According to a collision-limit estimate on ωB97M-V//PBE0-D3(BJ), the gas-phase reaction Si(SiH3)Cl3 → SiCl3 + SiH3 (remark: not checked against measurements) has a log10(k∞,max/s⁻¹) at 200 °C of -17.7, a log10(k∞,max/s⁻¹) at 300 °C of -11.4 and a log10(k∞,max/s⁻¹) at 400 °C of -7.0.

According to a collision-limit estimate on CCSD(T)//PBE0-D3(BJ), the gas-phase reaction [GaCl2(NEt2)]2 → 2 GaCl2(NEt2) (remark: not checked against measurements) has a log10(k∞,max/s⁻¹) at 200 °C of -5.8, a log10(k∞,max/s⁻¹) at 300 °C of -1.2 and a log10(k∞,max/s⁻¹) at 400 °C of 2.0.